Computed values

| Formula | Symmetry | System | Theory | Result |
|---|---|---|---|---|
| Ga5 Rh6 Sc1 | Cmmm | - | r2SCAN | lattice constant a 4.283 angstrom; unit-cell edge length b 12.83 angstrom; c 6.083 angstrom; theoretical density 10.04 g/cm³; mean nearest-neighbour distance 2.591 angstrom; closest atom–atom distance 2.568 angstrom |
| Be1 S2 Zn1(010) slab | Pmn2_1 | film thickness 14.5 Å | HSE06 | mean nearest-neighbour distance 2.145 angstrom; height difference between the highest and lowest nuclei in the film 12.82 angstrom; closest atom–atom distance 2.081 angstrom |